Computed values

Crystal	Symmetry	System	Functional	Distance between Ru and its nearest neighbor P in the +1 charge state [angstrom]	Magnitude of the Ru displacement from its lattice site for defect charge +1 [angstrom]	Distance between Ru and its nearest neighbor P in the 0 charge state [angstrom]	Magnitude of the Ru displacement from its lattice site for defect charge 0 [angstrom]	Distance between Ru and its nearest neighbor P in the -2 charge state [angstrom]	Magnitude of the Ru displacement from its lattice site for defect charge -2 [angstrom]
gallium aluminum phosphide GaAl3P4	P-43m	point defect Ru_Al, an ordered alloy	DFT-HSE06	2.27	0.02	2.29	0.09	2.34	0.00